Simulation summary

| compound | method | remark | activation energy for Al vacancy migration along [001] [eV] | activation energy for Al vacancy migration along [1-50] [eV] | energy barrier for migration of aluminum self-interstitials parallel to [001] [eV] | energy barrier for migration of aluminum self-interstitials parallel to [1-50] [eV] |
|---|---|---|---|---|---|---|
| Al self-diffusion along the Σ13 (510)[001] symmetric tilt grain boundary in fcc Al | PBEsol | the same calculation in r2SCAN missed its lab check | 0.24 | 0.83 | 0.00 | 0.82 |